First-principles data

Compound & Space group & System & Method & Remark & Relative volume change [%] \\
\hline
ordered In0.25Al0.75N & P3m1, no. 156 & at 4 GPa & r²SCAN & - & -2.023 \\
MgCu2GeTe4 & I-42m & at 4 GPa & r²SCAN & - & -6.582 \\
B7P2Bi3Sb2 & R3m, no. 160 & at 2.5 GPa & r²SCAN & - & -2.280 \\
CsCaP & P4/nmm, no. 129 & at 4 GPa & r²SCAN & - & -11.81 \\
ordered Sc0.75Ga0.25N & I4/mmm, no. 139 & at 10 GPa & r²SCAN & - & -4.235 \\
MgCd2WO6 & R3, no. 146 & at 10 GPa & r²SCAN & - & -5.886 \\
Al2BPAs2 & P3m1, no. 156 & at 9 GPa & r²SCAN & - & -8.316 \\
FrRbAg2Te2 & P-3m1 & at 4.5 GPa & HSE & - & -14.15 \\
PSF3 & Pmn2_1, no. 31 & at 1.5 GPa & HSE06+D3 & doubtful: two programs disagree under rVV10 & -13.27 \\
Zr2As & I4/mmm, no. 139 & at 16 GPa & r²SCAN & - & -9.591 \\
BeCd4S5 & I-4, no. 82 & at 2 GPa & r²SCAN & - & -2.785 \\
SrBi2ZrO6 & R3, no. 146 & at 8 GPa & r²SCAN & - & -8.746 \\
AlS & P6_3/mmc, no. 194 & at 6 GPa & HSE06+D3 & - & -12.99 \\
Li2YO6I & R-3, no. 148 & at 16 GPa & r²SCAN & - & -10.50 \\
SrCaPt3Zn & R3m, no. 160 & at 10 GPa & r²SCAN & - & -7.060 \\
Cs2PbCl2At2 & I4/mmm, no. 139 & at 3 GPa & r²SCAN & - & -13.29 \\
Sc2InGaO6 & P-3m1, no. 164 & at 6 GPa & HSE & - & -3.168 \\
Ba2CoAgC & P4/mmm, no. 123 & at 3 GPa & r²SCAN & - & -5.092 \\
CsK2Cu3As2 & R-3m & at 4 GPa & r²SCAN & - & -10.76 \\
NaAlPH & P6_3mc, no. 186 & at 5 GPa & r²SCAN & - & -9.732 \\
GaB2N2P & I-4m2 & at 9 GPa & r²SCAN & - & -3.790 \\
Pb4SSe2Te & R3m, no. 160 & at 1.5 GPa & HSE & - & -2.788 \\
TiPt6Pd & P4/mmm, no. 123 & at 15 GPa & r²SCAN & - & -5.063 \\
BaZrN2 & P4/nmm, no. 129 & at 16 GPa & r²SCAN & - & -11.14 \\
MgTiN2 & R-3m, no. 166 & at 1.5 GPa & HSE & - & -0.658 \\
La4Ag3Zn & P4/mmm & at 2 GPa & r²SCAN & - & -3.432 \\
WMoS3Se & P3m1 & at 2 GPa & r2SCAN+D3(BJ) & - & -3.579 \\
CsScS2 & P63/mmc & at 3 GPa & r²SCAN & - & -5.175 \\
B2AsN & P-4m2, no. 115 & at 8 GPa & r²SCAN & - & -3.578 \\
C2HgN2 & I-42d & at 0.5 GPa & r2SCAN+D3(BJ) & - & -4.055 \\
Cd4SSe2Te & P-4m2, no. 115 & at 2 GPa & HSE & - & -3.668 \\
chalcopyrite CuGaSe2 & - & at 4 GPa & r²SCAN & - & -4.937 \\